DFT results

1. caesium diuranate (C2/m, monoclinic): the Bethe-Salpeter equation (on r2SCAN's bands) total oscillator strength per unit volume of the lowest-energy bright exciton 0.52 per nm³, ΔEST 640.9 meV, Eb^BSE (lowest singlet exciton) 1.287 eV, energy of the first bright exciton relative to the lowest singlet exciton 354 meV